At the r2SCAN meta-GGA level, MgAlVO₄ (No. 74) shows an average volume per atom of 10.1 Å3/atom.
According to r2SCAN+rVV10 fit to orders, Monte Carlo, K₄Cr₄Te₇Se (No. 160) has a T_C (energy-mapping method) of 190 K.
According to r2SCAN+rVV10, YAgTa₂Te₆ (No. 2) (spin polarization neglected) has an average volume per atom of 27.9 Å3/atom.
At the r2SCAN+rVV10 level, Y₂BiO₅ (No. 2) shows a volumetric mass density of 6.74 g/cc, a formation energy ΔE_cp relative to the most competing phases of 16 meV atom⁻¹ and an energy of cohesion of 6.10 eV/atom.
According to r2SCAN meta-GGA, InTi₃N₃ (No. 123) has a volumetric mass density of 5.50 g/cc, a formation energy ΔE_cp relative to the most competing phases of 209 meV atom⁻¹, an energy of cohesion of 5.86 eV/atom and an electronic density of states at the Fermi level N(E_F) of 0.37 per eV per atom.
According to r2SCAN meta-GGA, InGeO (Fm-3m) has a theoretical band gap E_g of 0.00 eV.
At the r2SCAN meta-GGA level, Bi2SnO6 (P-1) shows a volumetric mass density of 8.59 g/cc, a formation energy ΔE_cp relative to the most competing phases of 33 meV atom⁻¹ and an energy of cohesion of 4.10 eV/atom.
According to r2SCAN+U, La4MgTi3O12 (P-1) (remark: the magnetic order is undecided) has a total magnetic moment per atom of 0.10 Bohr magnetons per atom.